With r2SCAN, we obtain for HfBa2Se4 (P2_1/m) an energy of formation of -2.0 eV/atom.
Calculations on the (110) facet of AuPt3 (P4/mmm) (7.9-Å-thick slab) with r2SCAN yield a surface energy of 1.8 J/m2.
With PBEsol, we obtain for a (001)-oriented film of InAgAu (~9 Å thick, outermost Au replaced by Ni) a work function of 4.6 eV.
Calculations on Zn2Hg2CdTe5 (R3m) with HSE06 yield a volume of 33 Å³/atom.
With HSEsol, we obtain for the (10-10) facet of Al3Pd2RhHf3 (P-62m) (18.6-Å-thick slab) a density of states within about 0.2 eV of the Fermi level of 0.450 states/eV per atom.
With r2SCAN, we obtain for the (100) surface of CsCo2S2 (I4/mmm) (7.4 Å film) a net moment of 0.7 μB/atom.
Calculations on Cs2GeF2Br2Cl2 (Fmmm) with PET-MAD-S 1.6 (machine-learned potential) yield a highest zone-centre vibration of the computed cell of 573.9 cm⁻¹.
With MACE-MPA-0 (machine-learned potential), we obtain for W-site Sn in WMnN2 (P6_3/mmc) (substituted fraction x = 1/8) a substitution energy of 4.8 eV.